DFT results

Calculations on SrMg2Au4Al in R-3m, rhombohedral with DFT-r2SCAN yield a states at Fermi level with spin-orbit coupling of 0.41 per eV per atom.
With r2SCAN+rVV10, we obtain for Ba2BiMnTe5 in Cmc2_1, orthorhombic a states at Fermi level with spin-orbit coupling of 0.34 per eV per atom.
Calculations on AgHgBr6 in P-1, triclinic with r2SCAN+rVV10 yield a states at Fermi level with spin-orbit coupling of 0.31 per eV per atom.
With DFT-r2SCAN, we obtain for Ti6ZnBi in Pm-3, cubic a states at Fermi level with spin-orbit coupling of 1.31 per eV per atom.
With DFT-r2SCAN, we obtain for Mg2RhAu6 in C2/m, monoclinic a states at Fermi level with spin-orbit coupling of 0.36 per eV per atom.
With DFT-r2SCAN, we obtain for Sr3Ir4Si4 in Immm a states at Fermi level with spin-orbit coupling of 0.38 per eV per atom.
Calculations on CoIr6Ga5 in Immm, orthorhombic with DFT-r2SCAN yield a states at Fermi level with spin-orbit coupling of 0.15 per eV per atom.
Calculations on Pt7Zn in Fm-3m, cubic with DFT-r2SCAN yield a states at Fermi level with spin-orbit coupling of 1.06 per eV per atom and a cohesive energy with spin-orbit coupling of 4.89 eV/atom.
With DFT-r2SCAN, we obtain for MgNi4Sn5 in C2/m a states at Fermi level with spin-orbit coupling of 0.36 per eV per atom.
With DFT-r2SCAN, we obtain for Ca4PtAg3 in Pm, monoclinic a states at Fermi level with spin-orbit coupling of 0.45 per eV per atom.
Calculations on Ta3NbMoS10 in R3m, rhombohedral with r2SCAN+rVV10 yield a states at Fermi level with spin-orbit coupling of 0.13 per eV per atom.
Calculations on Mg2WB6 in P6/mmm with DFT-r2SCAN yield a states at Fermi level with spin-orbit coupling of 0.15 per eV per atom and a cohesive energy with spin-orbit coupling of 5.63 eV/atom.
Calculations on Y3Rh2PtZn3 in P-62m, hexagonal with DFT-r2SCAN yield a states at Fermi level with spin-orbit coupling of 0.60 per eV per atom and a cohesive energy with spin-orbit coupling of 4.41 eV/atom.
With DFT-r2SCAN, we obtain for Mg6Rh5Ir in Immm, orthorhombic a states at Fermi level with spin-orbit coupling of 0.55 per eV per atom and a cohesive energy with spin-orbit coupling of 4.01 eV/atom.
Calculations on Tl5AmS4 in C2/m, monoclinic with r2SCAN+rVV10 yield a states at Fermi level with spin-orbit coupling of 0.45 per eV per atom.
With DFT-r2SCAN, we obtain for TaCrGe in Pnma, orthorhombic a states at Fermi level with spin-orbit coupling of 0.20 per eV per atom.
With r2SCAN+rVV10, we obtain for NiPd3Te8 in C2/m, monoclinic a states at Fermi level with spin-orbit coupling of 0.48 per eV per atom.
With DFT-r2SCAN, we obtain for In5Sb in Cmmm, orthorhombic a states at Fermi level with spin-orbit coupling of 0.52 per eV per atom.
Calculations on Au2SnSb in R-3m, rhombohedral with DFT-r2SCAN yield a states at Fermi level with spin-orbit coupling of 0.45 per eV per atom.
Calculations on HfVCu2Ge4 in P4mm with DFT-r2SCAN yield a states at Fermi level with spin-orbit coupling of 0.21 per eV per atom.
Calculations on Hf3Ti2Rh3 in P6_3/mcm, hexagonal with DFT-r2SCAN yield a states at Fermi level with spin-orbit coupling of 0.87 per eV per atom and a cohesive energy with spin-orbit coupling of 6.12 eV/atom.
With r2SCAN+rVV10, we obtain for Tm5Bi3 in Pnma a states at Fermi level with spin-orbit coupling of 0.66 per eV per atom.
Calculations on Ba2IrPd3Sn4 in P-4m2, tetragonal with DFT-r2SCAN yield a states at Fermi level with spin-orbit coupling of 0.54 per eV per atom.
With r2SCAN+rVV10, we obtain for La5IrSe4 in I4/mmm, tetragonal a states at Fermi level with spin-orbit coupling of 0.58 per eV per atom.